Computed values

Crystal, System, Method, Remark, Lower limit of log10 of the uptake rate on oxidized Ru over that on SiO2 at 250 °C, Upper bound of the log10 uptake-rate ratio of oxidised Ru to SiO2 at 250 °C
"disordered RuO2 layer on Ru(0001), with 3.8 OH per nm² (a model of ruthenium's native oxide) versus amorphous SiO2 with 4.1 OH per nm²", "initial uptake of MoCl5 after the inhibitor (dimethylamino)trimethylsilane (100 Pa; a full layer wherever it stays), precursor gas at 10 Pa", transition-state theory on rev-vdW-DF2//r2SCAN+rVV10 (no better than guessing on published processes), "this method missed its lab check on sticking probabilities; first steps on ideal surfaces, not a film's selectivity; one patch of a glass that a learned potential made; the limits are for a further step that takes 1 s or no time; the slab has a lower form; this approach missed its lab check on selectivity; uptake on oxidised Ru may be too low", -0.9, 5.2